DFT results

- amorphous In-Ga-Zn-O (In:Ga:Zn = 1:1:2), In atom (bonded to 5 O; 3.10 Å from the defect) at interstitial H (charge -1; as H on metal; nearest metals Ga at 1.7 Å, Zn at 2.2 Å, In at 2.2 Å, Zn at 2.8 Å and In at 3.1 Å): r²SCAN (remark: not checked against measurements; a learned potential made the glass; usually not the lowest form at this charge; without the cell's charged background, about 0.2 eV higher per unit of positive charge; with the core hole its sign may differ) initial-state In 1s binding energy relative to the average for indium in the defect-free film -0.06 eV, initial-state ΔBE(In 1s) vs. the same atom without the defect 0.07 eV
- H abstraction from adsorbed SiH3N(C(CH3)(NCH3))(CH3), giving SiH2N(C(CH3)(NCH3))(CH3)* and H*, on Sc/Si-terminated ScSi(010) (axes c < a < b): rev-vdW-DF2 (remark: it probably has a faster way to split) d(Si–H) at the transition state for the bond being cleaved 2.60 Å, absolute value of the transition-state imaginary frequency, frozen slab 400 cm^-1, q_ads(TS), net Bader charge -1.33 e, ΔE_ZPE‡ for the forward reaction -0.08 eV
- V2AlC (P63/mmc), Li on V's site: optB86b-vdW on r2SCAN geometries (remark: not checked against measurements) Li impurity formation energy, referenced to bulk Li and bulk V 1.91 eV
- silicon (111) with a full monolayer of OH, one on each top-layer atom, etch step (*Si)3Si(OH) + HF(g) → (*Si)2SiF(OH) + *SiH (HF breaking the Si-Si back bond), 1.15 nm² surface cell: r2SCAN+rVV10 new Si-F bond length in the product 1.63 Å, new Si-H bond length in the product 1.49 Å
- polar Pca2₁ ZrO2 with cation-site fractions of 6.25% Y and 6.25% V, fully relaxed, single Zr28Y2V2O64 SQS: r2SCAN+rVV10 average AIM (Bader) charge of Y 2.25 e, average AIM (Bader) charge of Zr 2.69 e, average AIM (Bader) charge of V 2.36 e, average AIM (Bader) charge of O -1.32 e
- amorphous InZnO_x (In/Zn = 5/1), O atom (bonded to 4 In; 2.97 Å from the defect) at an O vacancy holding two H (charge 0; as two H on metals; the missing O was bonded to 3 In; nearest metals In at 1.8 Å, In at 2.2 Å, In at 2.3 Å, In at 3.1 Å and In at 3.3 Å): r²SCAN (remark: not checked against measurements; a learned potential made the glass; includes a lasting rearrangement of the glass; with the core hole its sign may differ) initial-state O 1s binding energy relative to the average for oxygen in the defect-free film 0.11 eV, initial-state ΔBE(O 1s) vs. the same atom without the defect -0.06 eV
- amorphous-phase La2Si2O7, one Ar atom, at the transition state in the bottleneck of one simulation cell, centered 1.72 Å from the nearest atom of the unperturbed glass, shortest contact Ar···O 2.69 Å: r2SCAN+rVV10 (remark: a learned potential made the glass; bonds of the glass change; what the saddle joins is unconfirmed; the top is approximate, as no saddle converged) Bader effective charge of argon -0.02 e, largest single-atom displacement of the glass network 1.48 Å, deformation energy of the glass 2.02 eV
- 4-layer GaS slab stacked AbbA BaaB AccA CaaC from bottom to top, bottom-up stacking notation, uppercase anions: rev-vdW-DF2 (remark: not checked against measurements) VBM relative to the vacuum level above -5.935 eV, E_CBM − E_vac (top side) -4.179 eV